Calculated properties

Crystal & Symmetry & System & Functional & Remark & Result \\
\hline
zinc telluride & F-43m, cubic & coherent twin boundary on (111), rotation twin, n = 2×10²⁰ cm⁻³ & r2SCAN & - & expansion normal to the fault plane 0.008 Å \\
midpoint of the γ-line for 1/6[11-2] slip on (111) in a disordered fcc Ir$_{0.75}$Rh$_{0.25}$ solid solution & - & segregation not included & r2SCAN & rough & expansion normal to the fault plane 0.07 Å \\
zinc selenide & F-43m, cubic & twin lamella three spacings thick on (111), both interfaces combined & r2SCAN & - & expansion normal to the fault plane 0.024 Å; electron potential-energy step across the fault, towards the cation face 0.013 eV \\
ruthenium & P6$_3$/mmc, hexagonal & I1 stacking fault on (0001), 2% biaxial tensile strain in the plane & r2SCAN & rough & expansion normal to the fault plane 0.04 Å \\
boron nitride & F-43m, cubic & antiphase boundary on (110), with in-plane displacement from the ideal configuration, biaxial strain ε$_∥$ = +2% & r2SCAN & - & expansion normal to the fault plane 0.071 Å \\
InN & P63mc & extrinsic stacking fault on (0001) & r2SCAN & - & expansion normal to the fault plane 0.058 Å; electron potential-energy step across the fault, towards the cation face -0.281 eV \\
platinum & Fm-3m, cubic & extrinsic stacking fault on (111) & r2SCAN & rough & expansion normal to the fault plane 0.08 Å \\
midpoint of the γ-line for 1/6[11-2] slip on (111) in a disordered fcc Al$_{0.917}$Si$_{0.083}$ solid solution & - & segregation not included & r2SCAN & rough & expansion normal to the fault plane 0.11 Å \\
intrinsic stacking fault on (111) in a random diamond-cubic Si0.75Ge0.25 alloy & - & segregation not included & r2SCAN & - & expansion normal to the fault plane 0.04 Å \\
Cu3Pt & Pm-3m & antiphase boundary on (001), with a shift of 1/2[110] & r2SCAN & rough & expansion normal to the fault plane -0.03 Å \\
germanium & Fd-3m, cubic & coherent twin boundary on (111), normal strain of +3% across the plane (positive = tensile), σ$_⊥$ held at the resulting value and its work included & r2SCAN & - & expansion normal to the fault plane 0.003 Å \\
gallium arsenide & F-43m, cubic & antiphase boundary on (110), with an in-plane translation away from the ideal structure & r2SCAN & - & expansion normal to the fault plane 0.043 Å \\
midpoint of the γ-line for 1/6[11-2] slip on (111) in a disordered fcc Al$_{0.917}$Ag$_{0.083}$ solid solution & - & segregation not included & r2SCAN & rough & expansion normal to the fault plane 0.11 Å \\
zinc oxide & P6$_3$mc, hexagonal & I2 stacking fault on (0001), free-electron density of 10×10²⁰ /cm³ & r2SCAN & - & expansion normal to the fault plane 0.02 Å \\
silicon carbide & F-43m, cubic & antiphase boundary on (110), with in-plane displacement from the ideal configuration, biaxial strain ε$_∥$ = +2% & r2SCAN & - & expansion normal to the fault plane 0.082 Å \\
BAs & F-43m & coherent twin boundary on (111), a rotation twin, with 2×10²⁰ free holes per cm³ & r2SCAN & - & expansion normal to the fault plane 0.025 Å \\
Os & P63/mmc & I1 stacking fault on (0001), under 2% compressive biaxial strain in the plane & r2SCAN & rough & expansion normal to the fault plane 0.03 Å \\
aluminum nitride & P6$_3$mc, hexagonal & I2 stacking fault on (0001), free-electron density of 2×10²⁰ /cm³ & r2SCAN & - & expansion normal to the fault plane 0.046 Å \\
(111) intrinsic stacking fault in a random fcc Cu$_{0.917}$Ge$_{0.083}$ alloy & - & segregation not included & r2SCAN & rough & expansion normal to the fault plane 0.01 Å \\
intrinsic-type stacking fault lying on (111) in substitutionally disordered ZB-InP$_{0.5}$As$_{0.5}$ & - & segregation not included & r2SCAN & - & expansion normal to the fault plane 0.019 Å \\
zinc sulfide & P6$_3$mc, hexagonal & I2 stacking fault on (0001) & r2SCAN & - & expansion normal to the fault plane -0.018 Å; electron potential-energy step across the fault, towards the cation face -0.022 eV \\
lead & Fm-3m, cubic & coherent twin boundary on (111) & r2SCAN & rough & expansion normal to the fault plane 0.01 Å \\
Ag & Fm-3m & intrinsic stacking fault on (111), under 3% tensile strain along the plane's normal, counting the work against that constant stress & r2SCAN & rough & expansion normal to the fault plane 0.01 Å \\
disordered bcc W$_{0.5}$Ta$_{0.5}$ alloy slipped on (110) by half the Burgers vector 1/2[1-11] & - & segregation not included & r2SCAN & rough & expansion normal to the fault plane 0.19 Å \\
Mg & P63/mmc & inclusion of four cubically stacked layers on (0001), both faces together & r2SCAN & rough & expansion normal to the fault plane 0.06 Å \\
zirconium & P6$_3$/mmc, hexagonal & I2 stacking fault on (0001), 3% compressive strain normal to the plane, including the work done against the constant normal stress & r2SCAN & rough & expansion normal to the fault plane 0.03 Å \\
ruthenium aluminide & Pm-3m, cubic & antiphase boundary on (110), fault vector 1/2[1-11], laterally relaxed away from the ideal geometry, at 3% compression along the fault normal, work against the constant normal stress included & r2SCAN & rough & expansion normal to the fault plane 0.15 Å \\
indium phosphide & P6$_3$mc, hexagonal & I2 stacking fault on (0001) & r2SCAN & - & expansion normal to the fault plane -0.018 Å; electron potential-energy step across the fault, towards the cation face -0.032 eV \\
aluminum arsenide & F-43m, cubic & antiphase boundary on (112), rigidly shifted along the boundary plane from the ideal structure, averaged over two inequivalent boundaries & r2SCAN & - & expansion normal to the fault plane 0.111 Å \\
gallium antimonide & F-43m, cubic & antiphase boundary on (112), average over two crystallographically distinct boundaries & r2SCAN & - & expansion normal to the fault plane 0.014 Å \\
indium arsenide & P6$_3$mc, hexagonal & extrinsic stacking fault on (0001) & r2SCAN & - & expansion normal to the fault plane -0.035 Å; electron potential-energy step across the fault, towards the cation face -0.033 eV \\
silicon & Fd-3m, cubic & intrinsic stacking fault on (111), free-electron density of 2×10²⁰ /cm³ & r2SCAN & - & expansion normal to the fault plane 0.034 Å \\